Calculated properties

La2OTe2 (Ibam) / HSE06 / calculated E<sub>g</sub>: 0.8 eV
Ag<sub>7</sub>Sb<sub>9</sub>O<sub>25</sub> (R3m) / r²SCAN / calculated E<sub>g</sub>: 1.1 eV
Li2SrCu2As2 (R-3m) / HSE06 / calculated E<sub>g</sub>: 0.0 eV
SrSF (C2/m) / HSE06 / calculated E<sub>g</sub>: 3.9 eV